KMgIrCl6 (space group P-31c, trigonal) by hybrid DFT (HSE06) => calculated band gap 3.90 eV
Rb2SnO2S (space group Cmcm, orthorhombic) by hybrid DFT (HSE06) => calculated band gap 3.44 eV
CuHg2BSe4 (space group I-4, tetragonal) by hybrid DFT (HSE06) => calculated band gap 0.71 eV
Gd3TaO7 (space group C2221, orthorhombic) by hybrid DFT (HSE06) => calculated band gap 5.10 eV
tellurantimony (antimony tritelluride) by hybrid DFT (HSE06) => calculated band gap 0.43 eV [lab value: band gap 0.3 eV (tetradymite, 298 K)]
Ti5ZnSb3 (space group P63/mcm, hexagonal) by DFT (r2SCAN) => calculated band gap 0.00 eV
Cs4WF10 (space group I4, tetragonal) by DFT (r2SCAN) => calculated band gap 2.49 eV
Cu3MnCr8Se16 (space group R3m) by hybrid DFT (HSE06) => calculated band gap 0.00 eV